Computed values

Crystal	System	Theory	Remark	Em of the S–vacancy complex on Rh sites, ∥ [1̄01] [eV]	Em of the S–vacancy complex on Rh sites, ∥ [12̄1] [eV]
lateral S diffusion within the coincidence-lattice interface of Rh(111) on N-terminated TiN(111)	coincidence-site match of 16:13 surface cells, θ = 13.9°, TiN strain -0.4%, -0.4%	RPBE	the same calculation in r2SCAN missed its lab check; an idealized interface	1.36	1.36